DFT results

## reaction Hf(N(CH3)2)4* → Hf(CH3NCH2)(N(CH3)2)3* + H* on Hf/N-terminated HfN(100)
optB88-vdW//rev-vdW-DF2 results
remark: this method puts whole depositions too far uphill; the program warned about an electronic state
reaction energy (each species adsorbed separately): -0.76 eV

## otherwise clean Ge(001)-2×1, reaction Cl* + H* → HCl(g) (recombinative desorption) at neighbouring atoms of two dimers in one row (Ge-Cl and Si-H), 2.56 nm² cell
RPBE//r2SCAN+rVV10 results
remark: not checked against measurements
reaction energy (to the separated products): 1.51 eV